| formula | case | theory | energy width of the spin-wave dispersion from a linear-response (LR) calculation [meV] |
|---|---|---|---|
| Magnéli phase tetravanadium heptoxide | transition: Curie | r2SCAN+U linear response | 243 |